Calculated properties

1. Au2InTe [P4/mmm, tetragonal]: DFT-r2SCAN interband ε2 (3 eV) 9.5, interband ε2 (5 eV) 3.7